[PBEsol] Sc3YIn2Ga3N9 (space group P31m), -3% uniaxial strain along [1-100], other dimensions held: strain energy per atom = 12.60 meV per atom, uniaxial stress σ (positive in tension) = -12.16 GPa
[MACE-MPA-0+D3(BJ) (machine-learned potential)] rhombohedral AlIn2ScO6 (space group R3), (0001)-plane biaxial strain: +1.2%: strain energy per atom = 3.661 meV per atom, mean in-plane stress σ∥ (positive = tensile) = 4.213 GPa
[PBE+D3(BJ)] 4H-tin diselenide (space group P6_3mc), (0001)-plane biaxial strain: -4.5%: strain energy per atom = 43.40 meV per atom, mean in-plane stress σ∥ (positive = tensile) = -6.503 GPa
[PET-OMat-S (machine-learned potential)] cubic gallium (Ga) (space group I-43d), [110] axis strained uniaxially by +1.5%: strain energy per atom = -2.026 meV per atom, uniaxial stress σ (positive in tension) = -0.441 GPa
[GFN1-xTB (tight binding)] wurtzite GaAs (space group P63mc), +3.6% uniaxial strain along [11-20], other dimensions held: strain energy per atom = 8.886 meV per atom, uniaxial stress σ (positive in tension) = 3.167 GPa
[SevenNet-l3i5 (machine-learned potential)] ordered W0.5Mo0.5Te2, two-dimensional structure, biaxial in-plane strain ε = +1.6%: strain energy per atom = 5.670 meV per atom, mean in-plane 2D stress (positive = tensile) = 1.495 N/m
[PBEsol] Li2HfMoO6 (space group R3), -1.5% uniaxial strain along [0001]: strain energy per atom = 1.574 meV per atom, uniaxial stress σ (positive in tension) = -2.938 GPa
[PET-OMAD-S (machine-learned potential)] rhombohedral ZnCdLi2P2 (space group R3m), (0001)-plane biaxial strain: -2%: strain energy per atom = 6.331 meV per atom, mean in-plane stress σ∥ (positive = tensile) = -3.124 GPa
[SevenNet-l3i5 (machine-learned potential)] orthorhombic Ti3SrBa2O9 (space group Cmmm), +3% (001) biaxial strain, out-of-plane dimension fixed: strain energy per atom = 25.52 meV per atom, mean in-plane stress σ∥ (positive = tensile) = 9.880 GPa
[MACE-MPA-0 (machine-learned potential)] orthorhombic Pt3CoSi8 (space group Cmmm), uniaxial ε_[001] = +3%, ε⊥ = 0: strain energy per atom = 7.757 meV per atom, uniaxial stress σ (positive in tension) = 5.301 GPa
[PBE] wurtzite CdSe (space group P63mc), -1% uniaxial strain along [0001]: strain energy per atom = 0.603 meV per atom, uniaxial stress σ (positive in tension) = -0.546 GPa
[PBEsol] orthorhombic ordered Hf0.25Zr0.75O2 (space group Amm2), (010)-plane biaxial strain: +0.5%: strain energy per atom = 0.361 meV per atom, mean in-plane stress σ∥ (positive = tensile) = 1.419 GPa
[PBE+D3(BJ)] orthorhombic bismuth selenide (Bi2Se3) (space group Pnma), -2.4% (010) biaxial strain, out-of-plane dimension fixed: strain energy per atom = 9.143 meV per atom, mean in-plane stress σ∥ (positive = tensile) = -2.424 GPa
[r2SCAN] hcp Ag (space group P63/mmc), -1.5% biaxial strain in the (11-20) plane (remark: doubtful: the k-mesh, or the interpolation on it, may be too coarse): strain energy per atom = 3.984 meV per atom, mean in-plane stress σ∥ (positive = tensile) = -2.270 GPa
[SevenNet-0 (machine-learned potential)] orthorhombic IrRuTi2O8 (space group Cmm2), [010] axis strained uniaxially by -2%: strain energy per atom = 3.700 meV per atom, uniaxial stress σ (positive in tension) = -5.354 GPa
[PBEsol] γ-aluminum hydride, (010)-plane biaxial strain: -4.5%: strain energy per atom = 11.89 meV per atom, mean in-plane stress σ∥ (positive = tensile) = -4.611 GPa
[PET-MAD-S 1.6+D3(BJ) (machine-learned potential)] tetragonal AlBN2 (space group P-4m2), applied [100]–[001] shear of +2.4%: strain energy per atom = 3.240 meV per atom, shear component of the stress tensor = 5.391 GPa
[SevenNet-0 (machine-learned potential)] ilmenite-type MgSnO3 (space group R-3), +1.5% uniaxial strain along [0001], other dimensions held: strain energy per atom = 1.598 meV per atom, uniaxial stress σ (positive in tension) = 2.896 GPa
[PBE] cubic SrTiO3 (space group Pm-3m), +3% biaxial strain in the (001) plane: strain energy per atom = 21.81 meV per atom, mean in-plane stress σ∥ (positive = tensile) = 9.015 GPa
[SevenNet-0 (machine-learned potential)] monoclinic WCd2ZnN4 (space group Pc), (001)-plane biaxial strain: -0.75%: strain energy per atom = 0.631 meV per atom, mean in-plane stress σ∥ (positive = tensile) = -0.919 GPa
[PET-OMat-S (machine-learned potential)] rhombohedral Ni3PSn2Cl (space group R3m), [11-20] axis strained uniaxially by -1%: strain energy per atom = 0.362 meV per atom, uniaxial stress σ (positive in tension) = -0.710 GPa
[PET-OMat-S (machine-learned potential)] thiospinel copper cobalt sulfide, +1.6% (001) biaxial strain, out-of-plane dimension fixed: strain energy per atom = 5.263 meV per atom, mean in-plane stress σ∥ (positive = tensile) = 3.345 GPa
[PBEsol] tetragonal SnHf4GeSi2O16 (space group P-4m2), [001] axis strained uniaxially by -0.8%: strain energy per atom = 0.818 meV per atom, uniaxial stress σ (positive in tension) = -2.752 GPa
[PET-MAD-S 1.6 (machine-learned potential)] hexagonal Ru2B3 (space group P6_3/mmc), (10-10)-plane biaxial strain: -1%: strain energy per atom = 4.198 meV per atom, mean in-plane stress σ∥ (positive = tensile) = -7.173 GPa
[r2SCAN] B3PAs2 (space group Imm2), +2.4% biaxial strain in the (100) plane: strain energy per atom = 17.65 meV per atom, mean in-plane stress σ∥ (positive = tensile) = 8.748 GPa
[PBEsol] trigonal ordered Cd0.5Mg0.5Te (space group P3m1), (0001)-plane biaxial strain: +1.6%: strain energy per atom = 3.337 meV per atom, mean in-plane stress σ∥ (positive = tensile) = 1.028 GPa
[r2SCAN] orthorhombic NbTaO5 (space group Pmm2), applied [100]–[001] shear of +3.38%: strain energy per atom = 2.975 meV per atom, shear component of the stress tensor = 2.022 GPa
[LDA] rhombohedral LaBa2SbO6 (space group R-3), (0001)-plane biaxial strain: -2%: strain energy per atom = 8.603 meV per atom, mean in-plane stress σ∥ (positive = tensile) = -4.170 GPa
[SevenNet-l3i5 (machine-learned potential)] tetragonal TaScBa2O6 (space group P4/mmm), [100] axis strained uniaxially by +0.5%: strain energy per atom = 0.277 meV per atom, uniaxial stress σ (positive in tension) = 1.215 GPa
[GFN1-xTB (tight binding)] VN (space group P63/mmc), -3% biaxial strain in the (0001) plane: strain energy per atom = 6.937 meV per atom, mean in-plane stress σ∥ (positive = tensile) = -7.509 GPa
[PBE] orthorhombic ordered InP0.75As0.25 (space group Amm2), applied [100]–[001] shear of +3%: strain energy per atom = 2.955 meV per atom, shear component of the stress tensor = 1.157 GPa
[PBEsol] GaIn5Te4Se2, two-dimensional structure, biaxial in-plane strain ε = +3%: strain energy per atom = 11.23 meV per atom, mean in-plane 2D stress (positive = tensile) = 1.693 N/m